DFT results

Q: What does r²SCAN+rVV10 give for the etch step XeF2(g) → F (on 1 C) + XeF (on 1 C) (XeF2 breaking its Xe-F bond) on bare diamond(100), with symmetric dimers (2×1) (1.01 nm² cell) (remark: r2SCAN+rVV10's magnetism here may be an artefact; charges from the smooth valence density)?
A: The Bader charge of the reacting C atom at the transition state is 0.05 e, the Bader charge of the reacting Xe atom at the transition state is 0.99 e and the Bader charge of the reacting F atom at the transition state is -0.60 e.